First-principles data

Formula & Symmetry & Method & Result \\
\hline
Rb2Zn3S4 & Ibam & r²SCAN & mass density 3.81 g/cc; energy relative to the most stable decomposition products -25 meV atom⁻¹; cohesive energy Ec 3.13 eV per atom \\
RbBa4Au5 & Cmcm & GGA-PBE & cell volume per atom 35.1 Å³ per atom \\
BaLa4Y5 & P-3m1 & GGA-PBE & mass density 5.25 g/cc; energy relative to the most stable decomposition products 39 meV atom⁻¹; cohesive energy Ec 3.94 eV per atom; Fermi-level density of states 1.42 per eV per atom \\
Cd(NH3)2I2 & Imma & r2SCAN+rVV10 & mass density 3.83 g/cc; cohesive energy Ec 3.06 eV per atom \\